When Cu1 Ge2 La1 Ni1 (P4/nmm, No. 129) is calculated with anisotropic Eliashberg theory in r²SCAN, the superconducting temperature by anisotropic Eliashberg theory in r2SCAN is 0.0 K.
When P2 Pd5 (C2/c, No. 15) is calculated with anisotropic Eliashberg theory in r²SCAN, the superconducting temperature by anisotropic Eliashberg theory in r2SCAN is 0.7 K. Experimentally, P2 Pd5 (phase not stated) has a superconducting temperature of 0.7 K.
We ran anisotropic Eliashberg theory in r²SCAN on Bi4 La2 Zn1 (P4̄m2, No. 115) and found that its superconducting temperature by anisotropic Eliashberg theory in r2SCAN is 0.1 K.
When Ba3 Na1 O2 (P2₁/m, No. 11) is calculated with anisotropic Eliashberg theory in r²SCAN (remark: relaxed again into space group Cmcm), the superconducting temperature by anisotropic Eliashberg theory in r2SCAN is 0.0 K.
When Cu3 La2 Pt4 (Cmce, No. 64) is calculated with anisotropic Eliashberg theory in r²SCAN, the superconducting temperature by anisotropic Eliashberg theory in r2SCAN is 0.0 K.
When As1 S4 Y5 (Immm, No. 71) is calculated with anisotropic Eliashberg theory in r²SCAN, the superconducting temperature by anisotropic Eliashberg theory in r2SCAN is 2.3 K.
We ran anisotropic Eliashberg theory in r²SCAN on HfZr5Zn4 (P4/mmm) and found that its superconducting temperature by anisotropic Eliashberg theory in r2SCAN is 3.8 K.
When Ni7Ge3 (C2/m) is calculated with anisotropic Eliashberg theory in r²SCAN, the superconducting temperature by anisotropic Eliashberg theory in r2SCAN is 0.0 K.
We ran anisotropic Eliashberg theory in r²SCAN on BaAg3Al5 (Cmcm) and found that its superconducting temperature by anisotropic Eliashberg theory in r2SCAN is 0.7 K.
When Ni2TaAl (Fm-3m) is calculated with anisotropic Eliashberg theory in r²SCAN, the superconducting temperature by anisotropic Eliashberg theory in r2SCAN is 4.3 K.
When FeAl3Si2 (Pbcn) is calculated with anisotropic Eliashberg theory in r²SCAN, the superconducting temperature by anisotropic Eliashberg theory in r2SCAN is 2.2 K.
We ran anisotropic Eliashberg theory in r²SCAN on O7 Sc5 (C2/m, No. 12) and found that its superconducting temperature by anisotropic Eliashberg theory in r2SCAN is 1.5 K.
We ran anisotropic Eliashberg theory in r²SCAN on Mo1 Nb3 S8 (Pm, No. 6) and found that its superconducting temperature by anisotropic Eliashberg theory in r2SCAN is 22.5 K.
We ran anisotropic Eliashberg theory in r²SCAN on Al1 Pa3 (I4/mmm, No. 139) and found that its superconducting temperature by anisotropic Eliashberg theory in r2SCAN is 0.3 K.
We ran anisotropic Eliashberg theory in r²SCAN on Nd1 Sb2 Th1 (I4₁/amd, No. 141) and found that its superconducting temperature by anisotropic Eliashberg theory in r2SCAN is 0.0 K.
When Th2AsTe (R-3m) is calculated with anisotropic Eliashberg theory in r²SCAN, the superconducting temperature by anisotropic Eliashberg theory in r2SCAN is 0.4 K.
When Al1 C1 Hf3 (Cmcm, No. 63) is calculated with anisotropic Eliashberg theory in r²SCAN, the superconducting temperature by anisotropic Eliashberg theory in r2SCAN is 0.2 K.
We ran anisotropic Eliashberg theory in r²SCAN on Hf1 N1 Ti1 (Pmn2₁, No. 31) and found that its superconducting temperature by anisotropic Eliashberg theory in r2SCAN is 1.2 K.
When Sb1 Sc5 Te4 (R3̄m, No. 166) is calculated with anisotropic Eliashberg theory in r²SCAN, the superconducting temperature by anisotropic Eliashberg theory in r2SCAN is 0.0 K.
When rock-salt TaC is calculated with anisotropic Eliashberg theory in r²SCAN, the superconducting temperature by anisotropic Eliashberg theory in r2SCAN is 11.5 K. When TaC (Fm-3m) is measured, the superconducting temperature is 10.35 K (B1 (NaCl type), about 0% nonmetal vacancies).
We ran anisotropic Eliashberg theory in r²SCAN on Ge2 Nd1 Ni1 Ru1 (P4/nmm, No. 129) and found that its superconducting temperature by anisotropic Eliashberg theory in r2SCAN is 0.9 K.
When Ca1 Er1 Te2 (R3̄m, No. 166) is calculated with anisotropic Eliashberg theory in r²SCAN, the superconducting temperature by anisotropic Eliashberg theory in r2SCAN is 0.0 K.
When Hg1 Pd6 Te2 (I4̄m2, No. 119) is calculated with anisotropic Eliashberg theory in r²SCAN, the superconducting temperature by anisotropic Eliashberg theory in r2SCAN is 1.2 K.
We ran anisotropic Eliashberg theory in r²SCAN on C2 Ta1 Zr1 (R3̄m, No. 166) and found that its superconducting temperature by anisotropic Eliashberg theory in r2SCAN is 4.4 K.